{"formula": "In2YSi2", "sg": "I4/mmm", "case": "on the lattice of Mg2YSi2", "xc": "PBEsol", "density of states within about 0.2 eV of the Fermi level [states/eV per atom]": 0.538, "Drude plasma energy (mean over directions) [eV]": 6.980, "Drude plasma energy (in the basal plane) [eV]": 5.851, "Drude plasma energy (along c) [eV]": 8.814, "resistivity times mean free path, ρλ (mean over directions) [10⁻¹⁶ Ω m²]": 8.967, "resistivity times mean free path, ρλ (in the basal plane) [10⁻¹⁶ Ω m²]": 12.67}
{"formula": "Hf-Pt-Au-Cu compound HfPtAuCu", "sg": "I-4m2", "xc": "PET-MAD-S 1.6 (machine-learned potential)", "shear modulus (Hill average) [GPa]": 45.66, "Young's modulus (Hill average) [GPa]": 125.9, "elastic constant C11 [GPa]": 196.5, "elastic constant C12 [GPa]": 159.2, "elastic constant C13 [GPa]": 141.1, "elastic constant C33 [GPa]": 292.2}
{"formula": "barium indate", "sg": "P4/mmm", "xc": "PBEsol", "lowest optical phonon at the zone centre (negative if imaginary) [cm⁻¹]": 45.97}
{"formula": "FeGaGe", "sg": "P4/nmm", "xc": "HISS", "calculated band gap [eV]": 0.00}
{"formula": "ordered KBa0.5Sr0.5I3", "sg": "R3", "xc": "PBEsol", "mean electronic relative permittivity": 3.183, "long-wavelength refractive index (mean over directions)": 1.784, "birefringence (extraordinary less ordinary index)": -0.001}
{"formula": "ordered Cd0.5Zn0.5Se0.25S0.75", "sg": "C2", "case": "lattice fixed to that of Mg2Zn2SeS3", "xc": "BEEF-vdW", "calculated band gap [eV]": 1.45}
{"formula": "calcium zinc nitride CaZnN", "sg": "P4_2/mmc", "xc": "r2SCAN", "volume [Å³/atom]": 16.3}
{"formula": "La-Ru-Zn compound La3RuZn2", "sg": "P4/mmm", "case": "-0.8% isotropic strain within the (001) plane", "xc": "PBEsol", "lowest optical phonon at the zone centre (negative if imaginary) [cm⁻¹]": 43.59}
{"formula": "Mg2Si2P3As", "sg": "C2", "xc": "PBEsol", "calculated smallest direct gap [eV]": 1.106}
{"formula": "KNaZn2As2", "sg": "P-3m1", "xc": "r2SCAN", "calculated band gap [eV]": 0.94}
{"formula": "ordered Fe2Sb0.75As0.25", "sg": "I4mm", "xc": "r²SCAN+rVV10", "density of states within about 0.4 eV of the Fermi level [states/eV per atom]": 0.484, "spin polarisation near the Fermi level [%]": -27.02, "largest spin moment on one atom [μB]": 2.944}
{"formula": "BaSi", "sg": "Cmcm", "xc": "PBEsol", "lowest optical phonon at the zone centre (negative if imaginary) [cm⁻¹]": 74.09}